DFT results

[r2SCAN meta-GGA] InGaZnO4 with an amorphous structure, Zn atom (bonded to 5 O; 2.72 Å from the defect) at interstitial H (charge +1; as a hydroxyl; nearest metals Ga at 2.4 Å, Ga at 2.5 Å, Zn at 2.7 Å, Ga at 3.0 Å and Ga at 3.1 Å) (remark: not checked against measurements; a learned potential made the glass; without the cell's charged background, about 0.2 eV higher per unit of positive charge; with the core hole its sign may differ): Zn 1s binding energy shift in the initial-state approximation, relative to the Zn mean in the pristine film = 0.12 eV, Zn 1s binding energy shift without final-state effects, relative to the same atom in the absence of the defect = 0.11 eV